First-principles data

- Ru2RhNiAl4 in Pmm2: HISS cell volume per atom 12.7 Å³ per atom
- ordered ZnS0.5Se0.5 in P-4m2, #115, under 3 GPa pressure: Stillinger-Weber (force field) (remark: without LO-TO splitting) highest-frequency Γ mode without LO–TO splitting 469 cm-1
- ordered Sn0.1Ge0.3Si0.6 in R3m, #160, (0001) in-plane biaxial strain of +2.4%: MACE-MPA-0 (machine-learned potential) (remark: without LO-TO splitting) highest-frequency Γ mode without LO–TO splitting 399 cm-1
- ordered KCl0.5Br0.5 in P4/mmm, #123: r2SCAN min. optical phonon freq. at Γ (imag. as negative) 48.52 cm-1
- Ta2Nb3V in R-3m, #166: mBEEF cell volume per atom 17.2 Å³ per atom
- ZrNi5 in Cmmm, #65, ε_[010] = -0.8%, uniaxial: EAM (force field) (remark: without LO-TO splitting) highest-frequency Γ mode without LO–TO splitting 315 cm-1
- Mg2GeO4 in Imma, at 12 GPa: PBEsol min. optical phonon freq. at Γ (imag. as negative) 156.2 cm-1, ⟨ε_∞⟩ 3.388, directionally averaged long-wavelength refractive index 1.841 [experiment: Mg2GeO4 (spinel, Fd-3m) at ambient pressure: refractive index = 1.768 (at 589 nm)]
- Mg2La2Ag3AuAl2 in C2, #5: TM E_f -0.29 eV atom⁻¹
- In3AlSe6 in R3, on the lattice of In3AlS6: PBEsol (remark: without LO-TO splitting) highest-frequency Γ mode without LO–TO splitting 366 cm-1
- RbBaSbCl6 in P312, #149: LDA (remark: doubtful: it relaxed to a cell whose proportions differ from the given one's by over 8%) reciprocal of the direction-averaged inverse hole effective mass 1.384 m_0, shear modulus (VRH average) 4.48 GPa, VRH Young's modulus 12.44 GPa, elastic stiffness coefficient c11 34.60 GPa, elastic stiffness coefficient c12 24.61 GPa
- HfZrGe2O8 in Cm, #8, under 20 GPa pressure: r2SCAN maximum first-shell bond length around oxygen 2.138 Å, relative volume change -8.463 %
- CdPbGePAs in P1, #1: PBEsol D(E) averaged from about 0.4 eV below to about 0.4 eV above E_F 0.173 states/eV per atom, maximum phonon frequency at Γ (simulation cell) 304.6 cm-1
- Ti2NiAu in P4mm, #99, (100) in-plane biaxial strain of -1.2%: PBEsol cell volume per atom 14.6 Å³ per atom
- Ni2MoWGe4Si4 in C222, #21: vdW-DF3-opt2 D(E) averaged from about 0.4 eV below to about 0.4 eV above E_F 0.698 states/eV per atom
- Sc2IrAg in P4/mmm, #123: r2SCAN (remark: without LO-TO splitting) highest-frequency Γ mode without LO–TO splitting 266 cm-1
- ZrCu2Ga in P4/mmm: PET-OMAD-S (machine-learned potential) cell volume per atom 15.1 Å³ per atom
- Mg3CdZn2Se6 in P3m1, #156: WC effective mass of electrons 0.13 m_0
- CaO (calcium oxide), under biaxial strain of +1.6% in the (111) plane, other dimensions fixed: r2SCAN+D3(BJ)-ATM min. optical phonon freq. at Γ (imag. as negative) 266.6 cm-1, ⟨ε_∞⟩ 3.514, directionally averaged long-wavelength refractive index 1.875, n_e − n_o -0.007 [experiment: unstrained CaO (Fm-3m): electronic permittivity = 3.28 (square of refractive index), refractive index = 1.837 (single crystal, at 589 nm, 298 K)]
- ordered Cs0.5Rb0.5Cl in P4/mmm, #123: r2SCAN+D4 calculated E_gap 5.89 eV
- GaAlPSb in P-4m2, #115, under 3 GPa pressure: HSE06 calculated E_gap 1.06 eV
- Zn4Se2STe in I-42m, #121: r2SCAN+D4 effective mass of electrons 0.14 m_0
- CuF3 (copper(III) fluoride) in R-3c, #167, (10-10) in-plane biaxial strain of +2.4%: HSE06 cell volume per atom 12.3 Å³ per atom
- BiSbOS2 in P4/nmm: rVV10 min. optical phonon freq. at Γ (imag. as negative) -138.8 cm-1
- Pd3Zn in I4/mmm, #139: rSCAN D(E) averaged from about 0.2 eV below to about 0.2 eV above E_F 0.730 states/eV per atom, mean Fermi speed 2.892 10⁵ m/s